Simulation summary

| Compound | Symmetry | System | Functional | Remark | Result |
|---|---|---|---|---|---|
| anatase TiO2 | - | bismuth replacing titanium, net spin 1 μB at charge 0 and 0 μB at charge -1 | DD-r2SCAN | one charge is never the lowest (negative U); such values missed their lab check | E(q = 0, R_eq of q = -1) − E(q = 0, R_eq of q = 0) 0.90 eV; HR factor, q = 0, starting at the q = -1 geometry 16; ħω_eff, charge state q = 0, along the 0/-1 configuration coordinate 50 meV; E(q = -1, R_eq of q = 0) − E(q = -1, R_eq of q = -1) 0.92 eV; HR factor, q = -1, starting at the q = 0 geometry 16; ħω_eff, charge state q = -1, along the 0/-1 configuration coordinate 50 meV |
| 3C-SiC | F-43m | rhenium replacing silicon, charge +1, 2 unpaired electrons, no free-carrier scattering, 1e20 defects/cm³ | r2SCAN + T-matrix and Boltzmann transport | this method missed its lab check on dopants that give free carriers; the defect's scattering is probably a little low; leaves out scattering by the defect's spin or reorientation | average phonon-defect scattering rate at 2 THz due to force-constant changes only 0.067 ns⁻¹; average phonon-defect scattering rate at 3 THz due to force-constant changes only 0.36 ns⁻¹; average phonon-defect scattering rate at 4 THz due to force-constant changes only 1.2 ns⁻¹; average phonon-defect scattering rate at 6 THz due to force-constant changes only 8.3 ns⁻¹; average phonon-defect scattering rate at 8 THz due to force-constant changes only 70 ns⁻¹; average phonon-defect scattering rate at 12 THz due to force-constant changes only 40 ns⁻¹ |
| SiO2/4H-SiC(1-100) | - | Si atom (bonded to 2 O at 1.66 to 1.73 Å and 1 C at 1.99 Å; 2.7 Å from the defect's centre; 1.4 Å into the amorphous SiO2 from the interface) at interstitial C (charge -1; spin moment 1 μB; 0.9 Å into the 4H-SiC from the interface) in a stack | HSE06 ΔSCF | atoms' shifts narrowly missed their lab check; one small model of the interface; the mean of any spin-split line; includes a wider rearrangement of the stack; atoms move off their sites; the frozen core made Si's shifts 12% too large in test molecules; includes this model's interface dipole | Si 2p XPS chemical shift from the mean binding energy in the defect-free 4H-SiC interior -1.47 eV |
| diamond (C) | - | carbon vacancy next to an aluminum substitutional, net spin 1 μB at charge 0 and 2 μB at charge -1 | DFT-HSE06 | such values missed their lab check | photoluminescence linewidth at 0 K for recombination of a conduction-band electron with the defect in charge state 0 0.22 eV; spectral width of the emission at T = 0 K (h⁺ capture, initial q = -1) 0.22 eV |
| SrF2 (111) surface | - | reaction Sr(PEt3)* + 2 F* → Sr vacancy + SrF2(PEt3)(g) at a top Sr atom (originally bonded to 7 F), 1.29 nm² cell | RPBE//r2SCAN+rVV10 | not checked against measurements | desorption energy of the volatile etch product 4.36 eV |
| a-InGaZnO4 (cooling rate 270 K/ps) | - | Zn atom (neighbours O at 1.93, 1.95, 2.11 and 2.16 Å; nearest metal Ga at 2.98 Å; 3.5 Å from the defect) at an O vacancy (charge +2; the missing O was bonded to 1 In and 2 Ga; nearest metals Ga at 2.0 Å, In at 2.1 Å, In at 2.8 Å, Ga at 3.0 Å and Ga at 3.1 Å) | DFT-r2SCAN | such values missed their lab check; a learned potential made the glass; the sign means little, as η is near 1 | QCC C_Q for Zn-67 -18.3 MHz; asymmetry parameter η of the electric field gradient tensor 0.89 |
| Mo | Im-3m | random substitution of molybdenum by hafnium, 3.0 per 100 lattice sites | r2SCAN on PBEsol geometries | - | estimated relative weight of Mo states in the Fermi-level PDOS 98 %; estimated relative weight of Hf states in the Fermi-level PDOS 2 % |
| bulk diffusion of Mn in Ru | - | - | DFT-PBEsol | the same calculation in r2SCAN missed its lab check | diffusion activation energy Q, including any defect formation 5.27 eV |
| clean (001) face of HfO2 in the monoclinic phase | - | surface Hf atom (bonded to 6 O, and to Cl of the adsorbate; 1.1 Å below the adsorbate-free surface's top heavy atom) beside intact adsorbed HfCl4, coverage 0.95 per nm² | HSE06 ΔSCF on r2SCAN+rVV10 geometries | its lab check passed, but had no case like this; the surface is metastable, as it has a lower form; partly dissociated, with a bond stretched by over 18%; its calibration, in a metal, may not carry over; a bond of the surface opens; less sure for a transition metal in a compound | Hf 4f7/2 binding energy (referenced to the vacuum level of the adsorbate-free surface, calibrated to one measured line) 22.26 eV |
| reaction Ir(EtCp)(cod)* → Ir(cyclo[CCH2CH2CHCHCH2CH2CH])(EtCp)* + H* on Ir(211) precovered with 5.5 H per nm² | - | 1.82 nm² cell, cod: 1,5-cyclooctadiene | harmonic transition-state theory on r2SCAN+rVV10//rev-vdW-DF2 | the same calculation in rev-vdW-DF2 missed its lab check on clean surfaces' barriers; an adsorbate's ring lies on the surface, and has nearly left its metal; the barrier may be far too high, as the path may not begin at the reactant's lowest pose; may be too fast, as any rise to the separated fragments isn't counted | base-10 logarithm of the forward reaction rate constant in s⁻¹ at 200 °C 7.1; base-10 logarithm of the forward reaction rate constant in s⁻¹ at 300 °C 8.2; base-10 logarithm of the forward reaction rate constant in s⁻¹ at 400 °C 8.9 |
| a-SnO2 with interstitial H | - | 156-atom sample no. 3, Fermi level at the conduction band minimum, against ½H2 | DD-PBE0 | a learned potential made the glass; not checked against measurements; includes a lasting rearrangement of the glass | E_form at the most stable site (OH beside 2 trapped e⁻, q = -1) -0.31 eV |
| GaN(0001) with every outermost Ga singly capped (NH2:NH3 = 3:1) | - | etch step *Ga + *NH2 + HI(g) → *Ga-I + NH3(g) (HI turning NH2 into NH3), 1.05 nm² cell | r2SCAN+rVV10 | not checked against measurements; the polar slab has an unscreened field | most favorable ΔE_r among the sites examined, with reactants and products both at infinite separation -0.98 eV; reaction energy before product desorption, relative to the separated reactants -0.85 eV |
| Mo3Si | Pm-3n | Cr3Si-type structure, in shear on (001) along [110], other stresses relaxed | DFT-r2SCAN | this method missed its lab check | ideal shear strength τ_max (first peak of true stress vs. strain) 22.9 GPa; ratio of ideal shear strength to shear modulus 0.192 |
| alpha-Al2O3 | R-3c | silicon replacing aluminum next to carbon replacing oxygen, charge +2, spin 1/2, about C1 symmetry, nucleus: Al with 6 O at 1.83 to 2.01 Å, 2.95 Å from the atom with the most spin | PBEsol on HSE06 geometries | - | ²⁷Al quadrupolar coupling constant 5.55 MHz; N↑ − N↓ in the atom's Voronoi cell 0.007 electrons |
| reaction Ru(EtCp)2* → Ru(cyclo[C(CHCH3)CHCHCHCH])(EtCp)* + H* on Al-terminated RuAl(100) precovered with 1.9 (EtCp) per nm² | - | 1.61 nm² cell | harmonic transition-state theory on RPBE//rev-vdW-DF2 | the layer has a lower arrangement that the search missed; the layer rearranges into a higher form than its reference, and a lower one may exist; the search may have missed a lower arrangement of the layer; may be too fast, as any rise to the separated fragments isn't counted | common logarithm of the reaction probability per surface collision from the gas phase at 300 °C, layer blocking not included -31.9 |
| rock-salt MgO | - | scandium replacing magnesium next to lithium replacing magnesium, in its lowest form at each charge | HSEsol | not checked against measurements | defect relaxation volume for q = 0 2.8 Å3; lowest (most negative or least positive) strain derivative of the formation energy among defect orientations, (001) biaxial tension, q = 0 -45 meV/%; maximum dE_f/dε over defect orientations for biaxial tensile strain in the (001) plane, charge state 0 -37 meV/%; rate of change of the formation energy with uniaxial-stress tensile strain along [110], q = 0, lowest value over orientations -21 meV/%; highest slope of formation energy vs. tensile strain among defect orientations, uniaxial stress along [110], charge 0 -15 meV/% |
| gaseous YCp2H | - | name: bis(cyclopentadienyl)hydridoyttrium | PBE0-D3(BJ)//ωB97X-D3(BJ) | not checked against measurements | vertical IE 8.13 eV; adiabatic ionisation energy to the rearranged cation 6.78 eV; EA_ad 0.34 eV; vertical electron detachment energy of the anion 0.43 eV |
| gas-phase proton-transfer reaction WOCl3I + HI → WOCl2I2 + HCl | - | - | ωB97M-V//ωB97X-D3(BJ) | - | Eckart tunneling correction factor for the highest transition state at 100 °C 1.1; Eckart tunneling correction factor for the highest transition state at 200 °C 1.1; Eckart tunneling correction factor for the highest transition state at 300 °C 1; Eckart tunneling correction factor for the highest transition state at 400 °C 1 |
| tetragonal PbTiO3 | P4mm | scandium replacing titanium, with the pure elements as reservoirs | DFT-HSE06 | a hybrid suits this metal reservoir poorly; not checked against measurements | midgap formation energy -0.06 eV; favoured charge state with the Fermi energy at the middle of the band gap -1 e; formation energy in the -1 charge state with the Fermi level at the valence band maximum 1.50 eV |
| amorphous indium zinc oxide with an atomic In:Zn ratio of 1:5 | - | O atom (of a hydroxyl; neighbours Zn at 1.99 Å (which has 4 O), Zn at 2.04 Å (4 O), Zn at 2.10 Å (5 O); H at 0.966 Å; 0.97 Å from the defect) at interstitial H (charge +1; as a hydroxyl; nearest metals Zn at 2.3 Å, Zn at 2.4 Å, Zn at 2.4 Å, Zn at 2.5 Å and Zn at 2.9 Å), 1 eV broadening, energy scale calibrated to ZnO's measured peak | r2SCAN with a full core hole | such values missed their lab check; a learned potential made the glass; includes a lasting rearrangement of the glass | O K-edge absorption onset at a cross section of 0.25 Mb 533.33 eV; O K-edge absorption centroid position in the 528–548 eV window 539.59 eV; X-ray absorption peak energy E_p (O K edge, 1st of 5 peaks) 535.5 eV; O K-edge absorption peak energy (2nd of 5 peaks) 538.5 eV; energy of the 3rd of 5 peaks in the O K-edge XAS spectrum 540.1 eV; oxygen K-edge absorption peak energy (4th of 5 peaks) 542.9 eV |
| A-La2O3 | - | yttrium replacing lanthanum next to silicon replacing lanthanum, charge 0, spin 1/2, about Cs symmetry, nucleus: O with 1 Y at 2.19 Å and 3 La at 2.35 to 2.43 Å, 2.19 Å from the atom with the most spin, mean of 2 alike | DFT-HSE06 | this charge is never the stable one | isotropic ¹⁷O HFCC -4.43 MHz; anisotropic part b of the ¹⁷O hyperfine interaction (A∥ = a_iso + 2b) -4.73 MHz; ¹⁷O NQCC 0.83 MHz; η_Q 0.55; N↑ − N↓ in the atom's Voronoi cell 0.077 electrons; N_s↑ − N_s↓ in the atom's PAW sphere 0.001 electrons |
| Si–H bond scission by OH⁻(aq) in the SiGe model cluster SiH(GeH3)(OH)–H | - | 3 further explicit waters, etchant at 1 mol/L, an alternative to the lowest path found, associative path | ωB97M-V/C-PCM//B3LYP-D4 | this method missed its lab check | Δ‡G at 25 °C (greatest increase from the reactants or any preceding local minimum) 54.0 kJ mol⁻¹ |
| amorphous indium gallium oxide with an atomic In:Ga ratio of 1:5 | - | O atom (neighbours Ga at 1.86 Å (which has 4 O), Ga at 1.92 Å (5 O), In at 2.03 Å (5 O); 2.39 Å from the defect) at interstitial H (charge -1; as H on metal; nearest metals Ga at 1.6 Å, Ga at 2.1 Å, In at 2.9 Å, Ga at 3.0 Å and Ga at 3.0 Å) | DFT-r2SCAN | not checked against measurements; a learned potential made the glass; usually not the lowest form at this charge; without the cell's charged background, about 0.2 eV higher per unit of positive charge; with the core hole its sign may differ | O 1s BE shift (initial state only) vs. mean O BE of the defect-free film -0.34 eV; initial-state O 1s core-level shift (CLS) from the same atom's binding energy in the pristine structure -0.35 eV |
| O-site Cl dopant in amorphous InGaZnO (In/Ga/Zn = 1/2/1) | - | - | HSE06 (relaxed in HSE06) | a learned potential made the glass; not checked against measurements; a lower hop is often missed; one hop doesn't show how mobile it is | SD of the lowest hop barrier over sites, Cl hopping at charge +1 0.28 eV |
| monoclinic ZrO2 | - | vanadium replacing zirconium, charge -2, spin 3/2, about C1 symmetry, nucleus: O with 3 Zr at 2.11 to 2.21 Å and 1 V at 2.21 Å, 2.21 Å from the atom with the most spin | DD-PBE0 on HSE06 geometries | - | isotropic ¹⁷O HFCC 1.59 MHz; anisotropic part b of the ¹⁷O hyperfine interaction (A∥ = a_iso + 2b) 0.31 MHz; ¹⁷O NQCC -0.87 MHz; N↑ − N↓ in the atom's Voronoi cell 0.031 electrons |
| wurtzite GaN with Li on 8.33% of the cation sites and Ti on 16.7% of the cation sites | - | stress-free, one quasi-random Ga36Ti8Li4N48 cell | r2SCAN+rVV10 | - | density 5.425 g/cm3; effective IR-active phonon frequency for E ⊥ c 539 cm-1; effective polar phonon frequency along c 508 cm-1 |
| Re-doped Cu Σ5 (210)[001] symmetric tilt grain boundary (fcc) | - | substituting on the most open Cu site, one solute atom per 0.86 nm² | DFT-r2SCAN | this method missed its lab check | segregation energy relative to a substitutional site in bulk Cu (negative = favorable segregation) -0.15 eV |
| ZrN | Fm-3m | random substitution of nitrogen by boron, 12.0 per 100 lattice sites, or 24% of the N sites, atoms at rest, averaged over directions | PBEsol + Kubo-Greenwood | - | ρ_res 32.8 μΩ·cm; ρ_res/c (c = defect concentration) 2.7 μΩ cm per % of sites |
| the reaction Rh(acac)(cod)* → Rh(cod)* + acac* on Rh(111) precovered with 2.5 CH3 per nm² | - | 1.57 nm² cell, acac: acetylacetonate, cod: 1,5-cyclooctadiene | optB88-vdW//rev-vdW-DF2 | the same calculation in rev-vdW-DF2 missed its lab check on clean surfaces' barriers; the layer rearranges into a higher form than its reference, and a lower one may exist; the search may have missed a lower arrangement of the layer; DFT didn't follow the whole path; the clean surface's value is doubtful | transition-state energy relative to that on the clean surface, both referenced to the gas phase -0.21 eV |
| amorphous multicomponent oxide with In, Ga and Zn cations in a mole ratio of 2:1:3 | - | O atom (bonded to 2 In and 1 Zn; 3.88 Å from the defect) at interstitial H (charge -1; as a hydroxyl; nearest metals Zn at 2.2 Å, In at 2.4 Å, In at 2.6 Å, Zn at 2.7 Å and Zn at 2.8 Å) | HSE06 on r2SCAN geometries | such values missed their lab check; a learned potential made the glass; it may ionize in a larger cell; metals trap two of the electrons, and in HSE06 such forms are almost never as stable as charge +1 | ¹⁷O QCC (C_Q) 4.83 MHz |
| Si(100)-(2×1) with two Cl atoms per dimer, one at each end | - | C atom (in CH3Zn; bonded to 3 H and Zn) of reacted ZnMe2 (split into CH3ClZn (with Cl from the slab, with no bond to the surface) and CH3 (on Si)), coverage 0.85 per nm² | r2SCAN on r2SCAN+rVV10 geometries | other products may be lower | Bader effective charge of carbon in the ground state -0.29 e; Q_Bader of C (final state, incl. core-hole charge) -1.20 e; change in adsorbate Bader electron population from the ground state to the core-hole state (overestimates electron transfer) 0.23 |
| SiHCl3 adsorbate on bixbyite In2O3(111) bearing 3.4 bridging F per nm² from fluorination | - | coverage 0.56 per nm², reacted: split into SiCl3 (on O) and H (on F and O), 1 Si-H bond opened | RPBE-D3//r2SCAN+rVV10 | not checked against measurements; electrons probably enter the slab's conduction band, so it's sensitive to the cell and method; other products may be lower | reactive adsorption energy relative to the gas-phase molecule (negative = exothermic) -1.67 eV |